Computed values

HfNb₂C₃ (P3̄m1), Zr_Nb, 1/8 substitution / HSE / energy of substitution: -0.66 eV
Zr₃GeN (Cmcm), Sc_Zr (14-fold site), 1/18 substitution / AM05 (remark: doubtful: it includes the strain energy of another functional's geometry) / energy of substitution: 0.16 eV
Ba₃Zr₂TaO₉ (P3̄m1), Cl_O (next to 2 Zr), 1/18 substitution / r2SCAN+rVV10 / energy of substitution: 4.36 eV
α-GeSe (Pnma), Co_Ge, 1/16 substitution / r2SCAN+rVV10 / energy of substitution: 0.78 eV
Nb7Ru6B8 (P6/m), Al substituting for B (6-fold site), 1 in 16 / GGA-PBEsol / energy of substitution: 1.28 eV
B3 BeS, Si_Be, 1/27 substitution / PET-OMat-S (machine-learned potential) / energy of substitution: 4.12 eV
Mg₂Cd₂Se₃Te (C2), Sb_Se (site 2 of 2), 1/12 substitution / DFT-LDA (remark: doubtful: it includes the strain energy of another functional's geometry) / energy of substitution: 2.64 eV
ordered CdS₀.₂₅Te₀.₇₅ (Pmm2), Sb_Cd (next to 4 Te), 1/16 substitution / PET-OMat-S+D3(BJ) (machine-learned potential) / energy of substitution: 1.86 eV